Simulation summary

- subsurface interstitial H under the stepped Rh(211) surface, the most weakly bound atom of an adsorbed layer of 9.9 H atoms/nm² (7 per cell), with the others left on the surface, most stable site up to 2.15 Å deep: BEEF-vdW on rescaled rev-vdW-DF2 geometries (remark: the same calculation in rev-vdW-DF2 missed its lab check on pure metals) energy relative to the adsorbed state H* 0.54 eV
- subsurface interstitial H under the Si-terminated PtSi(011) surface, axes b < a < c, the most weakly bound atom of an adsorbed layer of 10.1 H atoms/nm² (8 per cell), with the others left on the surface, most stable site 2.37 to 4.73 Å deep: rev-vdW-DF2 (remark: this method missed its lab check on pure metals; reference state: metastable, as a structure with two adatoms bonded lies lower) energy relative to the adsorbed state H* 1.28 eV
- H at a subsurface interstitial site of Ru(101̄1), 1.5 H atoms/nm², most stable site 2.15 to 4.3 Å deep: rev-vdW-DF2 (remark: this method missed its lab check on pure metals) energy relative to the adsorbed state H* 0.96 eV